Within RPBE//rev-vdW-DF2, dissociation of adsorbed cyclo[C(CH2CH3)CH2CH2CH2CHCH] into cyclo[C(CH2CH3)CH2CH2CHCHCH]* and H* on Ru(10-11) is found to have an activation energy from the adsorbed reactant of 0.24 eV.